CuMg14VO16 [Pmmm] by r2SCAN+U -> EFG Vzz (Cu) 8.35 ×10²¹ V/m², electric field gradient asymmetry η at the copper nucleus 0.56, magnitude of the Cu quadrupole coupling constant 44.4 MHz, highest zero-field quadrupole resonance frequency of the Cu nuclei 23.3 MHz, EFG Vzz (V) 5.62 ×10²¹ V/m², electric field gradient asymmetry η at the vanadium nucleus 0.46
intermetallic Sc2FeCo2 [Immm] by DFT-r2SCAN -> Drude plasma energy ħΩ_p 3.06 eV, Fermi-surface rms average of vF 2.98 ×10⁵ m/s, product of resistivity and mean free path 17.0 ×10⁻¹⁶ Ω m², ωp,min 2.05 eV, maximum Drude plasma frequency 3.78 eV, ρλ along the most favorable axis 11.4 ×10⁻¹⁶ Ω m²